[r2SCAN+rVV10] tetragonal V3Te2 [I4/mmm]: density = 6.83 g/cm³, energy above competing phases = 247 meV/atom, cohesive energy = 4.22 eV/atom, states at Fermi level = 0.42 per eV per atom
[r2SCAN+U] triclinic Mg3Fe9O16 [P1]: formation energy = -2.0 eV/atom
[r²SCAN] rhombohedral PbSi6 [R-3m]: density = 4.03 g/cm³, energy above competing phases = 32 meV/atom, cohesive energy = 4.37 eV/atom, states at Fermi level = 0.09 per eV per atom
[r2SCAN+U] triclinic SrFeSiO4 [P1]: volume = 13 Å³/atom
[r²SCAN] tetragonal GaSbO4 [I4_1/a]: net magnetic moment = 0.0 μB/atom
[DFT-LDA] tetragonal Hf2FeRh2Sn2 [P-4m2]: shear modulus = 66 GPa, Young's modulus = 176 GPa
[r2SCAN+rVV10] rhombohedral CsBiSe2 [R-3m]: formation energy = -0.9 eV/atom
[r²SCAN] orthorhombic Y12Fe2Ni2CuPb [Immm]: volume = 25 Å³/atom
[r²SCAN] tetragonal Ti2TaVN6 [P-4m2]: largest atomic moment = 1.42 μB, magnetisation = 0.00 T, size of the spin polarisation at Fermi level = 0.00 %, lead of parallel spins over the best other order = -100 meV per magnetic atom
[r2SCAN+U+rVV10] trigonal Li7CdMn6S7Br7 [P3]: net magnetic moment = 0.0 μB/atom
[r2SCAN+rVV10] monoclinic Ag3ScZrTe5 [P2_1/m]: density = 6.84 g/cm³, energy above competing phases = 52 meV/atom, cohesive energy = 3.88 eV/atom, states at Fermi level = 0.20 per eV per atom
[r²SCAN] strontiofluorite (SrF2): bulk modulus = 74 GPa; vs experimental value: bulk modulus = 70 GPa (cubic, 293 K, polycrystal average from single-crystal data)
[r²SCAN] orthorhombic CrB2C2 [Pnnm], (010) facet: surface energy = 1.6 J/m2
[r²SCAN] trigonal LaVMn2 [P3]: largest atomic moment = 3.71 μB, magnetisation = 0.03 T, size of the spin polarisation at Fermi level = 53 %
[r²SCAN] orthorhombic Cs2AuBi [Cmcm]: calculated band gap = 0.7 eV
[r²SCAN] AgMg2F6 [C2/m]: bulk modulus = 84 GPa